Computed values

crystal & method & remark & Φm,eff [eV] \\
\hline
Au3Ti deposited on a-Al2O3 & r2SCAN & a learned potential made the glass; this method failed a lab check: effective work function on HfO₂ & 4.362 \\
crystalline Ag deposited on a-ZrO2, interfacial oxygen 2 nm⁻² & r2SCAN & a learned potential made the glass; this method failed its lab check & 5.193 \\
Co3Sc deposited on a-ZrO2 & r2SCAN & a learned potential made the glass; this method failed a lab check: effective work function on HfO₂ & 3.794 \\
largely disordered La3Lu on amorphous ZrO2 & r2SCAN & a learned potential made the glass; this method failed its lab check & 3.347 \\
crystalline Ti3MoC4 deposited on a-HfO2 & r2SCAN & a learned potential made the glass; this method failed its lab check & 4.475 \\
crystalline PtW on amorphous ZrO2 with 2 O/nm² between them & r2SCAN & a learned potential made the glass; this method failed its lab check & 4.572 \\
LaTi deposited on a-HfSiO4 & r2SCAN & a learned potential made the glass; this method failed a lab check: effective work function on HfO₂ & 3.658 \\
largely disordered Sr3Be deposited on a-HfO2, interfacial oxygen 7 nm⁻² & r2SCAN & a learned potential made the glass; this method failed its lab check & 3.204 \\
crystalline WC deposited on a-ZrO2, interfacial oxygen 7 nm⁻² & r2SCAN & a learned potential made the glass; this method failed its lab check & 4.326 \\
crystalline NiRh deposited on a-Al2O3 & r2SCAN & a learned potential made the glass; this method failed its lab check & 5.057 \\
crystalline MoZrC2 on amorphous Al2O3 with 4.5 O/nm² between them & r2SCAN & a learned potential made the glass; this method failed its lab check & 4.176 \\
largely disordered Ni3Sr on amorphous Al2O3 with 2 O/nm² between them & r2SCAN & a learned potential made the glass; this method failed its lab check & 3.585 \\